Simulation summary

tetragonal Sr2MgIn3Al4 in No. 115, aluminum-site tin (site 1 of 3), 1 of 16 replaced by DFT (PBEsol) → substitutional energy 0.01 eV
Pt3B in P2221, Ga substituting for B, 1 in 8 by r2SCAN+SOC (remark: doubtful: it includes the strain energy of another functional's geometry) → substitutional energy 0.83 eV
Ru3Pt4NiAl4 in Cm, Cu substituting for Pt (next to 3 Al and 5 Ru), 1 in 12 by hybrid DFT (HSE06) (remark: doubtful: it includes the strain energy of another functional's geometry) → substitutional energy 1.27 eV
InSb-IV in No. 63, indium-site iron (site 2 of 2), 1 of 12 replaced by AM05 (remark: doubtful: it includes the strain energy of another functional's geometry) → substitutional energy 1.80 eV
orthorhombic Al3P2As in No. 36, aluminum-site lead (site 2 of 3), 1 of 36 replaced by DFT (r2SCAN) → substitutional energy 2.59 eV
CdZn4O5 in I-4m2, Cu substituting for Zn (site 1 of 2), 1 in 20 by hybrid DFT (HSE06) (remark: doubtful: it includes the strain energy of another functional's geometry) → substitutional energy 2.28 eV
A15 V3Pt, platinum-site chromium, 1 of 8 replaced by r2SCAN+rVV10 → substitutional energy 1.24 eV
trigonal Pt5SSe5Te4 in No. 156, selenium-site bromine (site 2 of 5), 1 of 15 replaced by HSE06+D3(BJ) → substitutional energy 0.77 eV
CoC4N6 in Pnnm, Al substituting for Co, 1 in 4 by PET-OMat-S (machine-learned potential) → substitutional energy -3.62 eV
tetragonal Zr2TiIn in No. 123, zirconium-site tantalum, 1 of 16 replaced by DFT (PBEsol) → substitutional energy 0.65 eV
Mg4IrZn in I4/mcm, Pt substituting for Ir, 1 in 8 by TM (remark: doubtful: it includes the strain energy of another functional's geometry) → substitutional energy -0.85 eV
orthorhombic La2Pd3AuSb4 in No. 21, antimony-site lead (site 2 of 3), 1 of 12 replaced by optB88-vdW (remark: doubtful: it includes the strain energy of another functional's geometry) → substitutional energy 0.47 eV
orthorhombic Ca2Zn3InGa4 in No. 21, calcium-site sodium, 1 of 6 replaced by hybrid DFT (HSE06) (remark: doubtful: it includes the strain energy of another functional's geometry) → substitutional energy 1.43 eV
Mg8Ga in I4/mmm, Si substituting for Ga, 1 in 8 by hybrid DFT (HSE06) → substitutional energy 0.50 eV
MgSnPAs in I212121, In substituting for Mg, 1 in 10 by AM05 (remark: doubtful: it includes the strain energy of another functional's geometry) → substitutional energy 1.18 eV
monoclinic MoInO4 in No. 14, oxygen-site nitrogen (site 1 of 4), 1 of 32 replaced by DFT (r2SCAN) → substitutional energy 3.15 eV
pyrochlore Sc2Si2O7 in No. 227, scandium-site lanthanum, 1 of 8 replaced by DFT (PBEsol) → substitutional energy 1.36 eV
WAl5 in P6322, Sb substituting for W, 1 in 8 by DFT (r2SCAN) → substitutional energy 4.29 eV
1T-TiS2, sulfur-site iodine, 1 of 18 replaced by optB88-vdW (remark: doubtful: it includes the strain energy of another functional's geometry) → substitutional energy 0.34 eV
orthorhombic Ti3GaO in No. 63, titanium-site molybdenum (site 2 of 2), 1 of 18 replaced by DFT (LDA) (remark: doubtful: it includes the strain energy of another functional's geometry) → substitutional energy 1.64 eV
cubic Cr6AlP in No. 200, chromium-site iron, 1 of 24 replaced by DFT (LDA) (remark: doubtful: it includes the strain energy of another functional's geometry) → substitutional energy 0.44 eV
orthorhombic Ir2Si in No. 62, silicon-site tin, 1 of 8 replaced by AM05 (remark: doubtful: it includes the strain energy of another functional's geometry) → substitutional energy 2.34 eV
Rh3CuAl2 in P4/mmm, Sn substituting for Al, 1 in 8 by OFR2 (remark: doubtful: it includes the strain energy of another functional's geometry) → substitutional energy 1.48 eV
NiAs-type PtSn, tin-site copper, 1 of 16 replaced by DFT (r2SCAN) → substitutional energy 1.36 eV